Simulation summary

| Compound | System | Theory | Remark | Si 2p3/2 XPS peak position on a binding-energy scale zeroed at the adsorbate-free surface's vacuum level and calibrated with one measured line [eV] | EB(Si 2p3/2) − EB(substrate Si 2p3/2) [eV] |
|---|---|---|---|---|---|
| α-cristobalite SiO2(101) with 4.9 single silanols per nm² | Si atom (in C8H11O2Si; bonded to 2 O and C, and to O of the surface) of the adsorbed product of the step O-H* + SiPh(OMe)3 → O-SiPh(OMe)2* + MeOH, coverage 0.61 per nm² | PBEsol ΔSCF on r²SCAN+rVV10 geometries | its lab check passed, but had no case like this; the product may have lower forms | 107.73 | -0.67 |
| bare Si(100), with buckled dimers (p(2×2)) | surface Si atom (bonded to 3 Si, and to Si of the adsorbate; 0.4 Å below the adsorbate-free surface's top heavy atom; one of 2 alike) beside reacted SiCl2 (split into ClSi (on Si) and Cl (on Si)), coverage 0.85 per nm² | PBEsol ΔSCF on r²SCAN+rVV10 geometries | its lab check passed, but had no case like this; other products may be lower | 104.59 | 0.25 |